Calculated properties

Compound	Space group	System	Method	Heat-carrier mean free path (median) [nm]	Median group velocity of heat-carrying phonons [km/s]	Median lifetime of the phonons responsible for heat conduction [ps]
NiScON	P4/mmm	at 300 K	r2SCAN	200	4.5	39